Calculated properties

With HSE06, we obtain for a (001) slab of Zn2(BO3)(OH) [P2_1, #4] (outermost layer H, subsurface O, from the bulk band edges) an ionization potential of 7.98 eV.
Calculations on Zn2AlO2N(310) surface [Cmc2_1, #36] (outermost layer ZnO, subsurface ZnAlON, from the bulk band edges) with HSE06 yield an ionization potential of 6.92 eV.
Calculations on Ca2ScMoO6(010) surface [P2_1/c, #14] (outermost layer O, subsurface O and Ca, from the bulk band edges) with r2SCAN+U yield an ionization potential of 4.82 eV.
Calculations on the (100) surface of Sr4As2Te [Fd-3m] (ending in half a plane of Te over 2 Sr, from the bulk band edges) with HSE06 yield an ionization potential of 4.16 eV.
Calculations on Fe2InO4(001) surface [P2/c, #13] (outermost layer a half-occupied layer of In, subsurface O, from the bulk band edges) with HSE06 yield an ionization potential of 5.78 eV.
Calculations on melilite-type Na2LiBe2F7(110) surface (outermost layer BeF, subsurface 2 F, from the bulk band edges) with HSE06 yield an ionization potential of 9.77 eV.
Calculations on Zn3GaAlSe6(11-20) surface [R3, #146] (outermost layer Zn2Se2 (out of Zn2Se3), subsurface GaAlSe3, from the bulk band edges) with r2SCAN yield an ionization potential of 6.03 eV.
Calculations on the (100) surface of BeO [P42/mnm] (ending in BeO over BeO, from the bulk band edges) with HSE06 yield an ionization potential of 8.26 eV.